Simulation summary

[rev-vdW-DF2] hydroxylated α-quartz SiO2(0001) with 9.7 geminal Si–OH per nm², band of the O-H stretch of hydrogen-bonded OH bonded to Si (the lower in wavenumber of 2 such; 2 modes per cell) at the reacting site before the step O-H* + SiMe3(NMe2) → O-SiMe3* + HNMe2, 1.4 nm² supercell (remark: not checked against measurements): IR intensity per cell with the field normal to the surface = 11 km/mol